First-principles data

Formula, Symmetry, Method, Number of electrons outside the atoms per formula unit
La5Bi3, "P63/mcm, no. 193", r²SCAN+rVV10, 0.17
Y5Ag2Bi, I4/mcm, DFT-r2SCAN, 0.33